Simulation summary

r²SCAN+rVV10 run on C2H2 adsorbed on bare monoclinic ZrO2(-111), coverage 0.75 per nm², intact finished: energy cost of deforming the surface to its adsorbed geometry = 1.59 eV, deformation energy of the adsorbate = 2.76 eV, interaction energy (E_int) of the distorted fragments, adsorbate and surface = -5.45 eV, non-local van der Waals contribution to the adsorption energy = -0.22 eV, ΔE_ZPE on adsorption = 0.13 eV, highest harmonic ν̃ of the adsorbate = 3085 1/cm
r²SCAN+rVV10 run on O2 adsorbed on fluorinated anatase TiO2(001), with 4.7 terminal F per nm², coverage 0.78 per nm², intact (remark: the real surface's reconstruction is left out) finished: energy cost of deforming the surface to its adsorbed geometry = 0.00 eV, deformation energy of the adsorbate = 0.00 eV, interaction energy (E_int) of the distorted fragments, adsorbate and surface = -0.17 eV, non-local van der Waals contribution to the adsorption energy = -0.10 eV, ΔE_ZPE on adsorption = 0.02 eV, highest harmonic ν̃ of the adsorbate = 1619 1/cm
r²SCAN+rVV10 run on CH4 on OH/H-terminated GaN(10-10), one OH per top Ga and one H per top N, molecular adsorption, coverage 1.01 nm⁻² finished: energy cost of deforming the surface to its adsorbed geometry = 0.01 eV, deformation energy of the adsorbate = 0.00 eV, interaction energy (E_int) of the distorted fragments, adsorbate and surface = -0.21 eV, non-local van der Waals contribution to the adsorption energy = -0.12 eV, ΔE_ZPE on adsorption = 0.04 eV, highest harmonic ν̃ of the adsorbate = 3137 1/cm